Calculated properties

## Ag2SnSSe2 (space group Cm)
HSE06 hybrid DFT results
calculated maximum bandgap in the neighbourhood of the Fermi energy: 0.850 eV
calculated electronic gap between occupied and empty levels: 0.850 eV

## ordered CdS0.5Te0.5 (space group Cm)
DD-RSH-CAM results
calculated maximum bandgap in the neighbourhood of the Fermi energy: 1.383 eV
calculated electronic gap between occupied and empty levels: 1.383 eV